DFT results

When sodium radium tin selenide (Na2RaSnSe4) (I-42m, no. 121) is calculated with DFT-r2SCAN, the harmonic average of the effective mass of holes over crystal directions is 1.127 mₑ.
We ran rVV10 on indium selenide (InSe3) (P1, no. 1) (remark: doubtful) and found that its harmonic average of the effective mass of holes over crystal directions is 0.938 mₑ.